[HSE06 on r²SCAN geometries] low-density a-InGaZnO4 model with ρ = 5.53 g·cm⁻³, In atom (neighbours O at 2.07, 2.08, 2.16 and 2.17 Å; nearest metal Zn at 3.09 Å; 1.92 Å from the defect) at an O vacancy (charge +1; the missing O was bonded to 2 In and 1 Ga; nearest metals Ga at 1.9 Å, In at 1.9 Å, In at 2.5 Å, Zn at 3.2 Å and In at 3.5 Å) (remark: a learned potential made the glass; this form is never the stable one in HSE06): net s spin on the atom (in its PAW sphere) = 0.037 electrons, net p spin on the atom (in its PAW sphere) = 0.047 electrons, net d spin on the atom (in its PAW sphere) = 0.014 electrons